{"compound": "NaCl-type ScS", "method": "r2SCAN", "near-Fermi-level density of states (DOS, window half-width ≈ 0.2 eV) [states/eV per atom]": 0.518, "average band velocity magnitude at EF [10⁵ m/s]": 7.482}
{"compound": "intermetallic CaGa₂", "space_group": "#194", "method": "PBEsol", "near-Fermi-level density of states (DOS, window half-width ≈ 0.4 eV) [states/eV per atom]": 0.154}